1. Ta3Cu2AuZn6 (Cmmm): PBEsol bulk modulus 156 GPa
2. (0 1 0) Al2Cu surface (P21/m), 8.4 Å thick: HSE06 (remark: doubtful: it includes the strain energy of another functional's geometry) surface energy 0.98 J/m2
3. La2ScZn (P4mm), (110) surface, 5.0 Å film: LDA work function 3.27 eV
4. GeSi3C3Sn (P3m1), neutral C vacancy defect (site 2 of 6), 48 atoms per supercell, pure elements as reference: r2SCAN+SOC defect formation energy 2.78 eV
5. Pt2Te (C2/m), Pd substituting for Pt (8-fold site), 1 in 24: PBEsol substitution energy -0.17 eV
6. UNiSb2 (P4/nmm): vdW-DF2 density of states within about 0.2 eV of the Fermi level 1.049 states/eV per atom, spin polarisation near the Fermi level 57.74 %, largest spin moment on one atom 1.840 μB
7. Cu6NbWTe8 (P-4m2), neutral Cu vacancy defect (site 2 of 3), calculated in a cell of 32 atoms: HSE06 (remark: doubtful: a missing or small moment may come from starting with too little spin, or none) density of states within about 0.4 eV of the Fermi level 0.353 states/eV per atom
8. Ti2Cl3I3 (Amm2), Pb-on-Ti substitution, 1/8 substitution: HSE06+D3(BJ) (remark: doubtful: the cells may differ in a second way, such as a distortion that only some of them made, so their differences needn't come from the stated change) calculated widest gap near the Fermi level 1.209 eV, calculated gap between filled and empty levels 1.209 eV, net spin moment of the cell 4 μB, largest spin moment on one atom 0.947 μB
9. MgScPt4Si2 (Amm2), Au substituting for Pt (site 2 of 2), 1 in 12: PET-MAD-S 1.6 (machine-learned potential) substitution energy 1.03 eV
10. (1 1 0) GeSi2 surface (I41/amd), 12.4 Å film with H-terminated surfaces: HSE12s electron affinity 3.58 eV
11. YSc4AlN6 (P3m1): HSE06 calculated widest gap near the Fermi level 1.019 eV, calculated gap between filled and empty levels 1.019 eV
12. HgZnSeTe (P-4m2), Au-on-Zn substitution (next to 4 Se), 1/8 substitution: r2SCAN+D3(BJ)-ATM (remark: doubtful: the moment doesn't fit the electron count, so bands are partly filled on this k-mesh) calculated gap between filled and empty levels 0.000 eV